Computed values

[DFT (r2SCAN)] LaHfSbO₆ (P312): εs = 16.7